| formula | case | functional | remark | ¹⁷O C_Q [MHz] |
|---|---|---|---|---|
| low-density non-crystalline InGaZnO4 (mass density 4.75 g/cm³) | O atom (bonded to 1 In, 1 Ga and 1 Zn; 3.54 Å from the defect) at interstitial H (charge -1; as a hydroxyl; nearest metals Ga at 2.3 Å, In at 2.6 Å, Zn at 3.0 Å, Ga at 3.1 Å and In at 3.1 Å) | HSE06 on r²SCAN geometries | such values missed their lab check; a learned potential made the glass; metals trap two of the electrons, and in HSE06 such forms are almost never as stable as charge +1 | 4.95 |